First-principles data

Compound & Space group & Theory & Result \\
\hline
CrTiVSe4 & Cm & r2SCAN & V/N 20 Å3/atom \\
Cs4K2CuSi2O8 & P4_2/mnm & r2SCAN+U & average net Bader charge per Cs atom 0.85 e; average net Bader charge per K atom 0.84 e; average net Bader charge per Cu atom 1.03 e; average net Bader charge per Si atom 3.27 e; average net Bader charge per O atom -1.58 e \\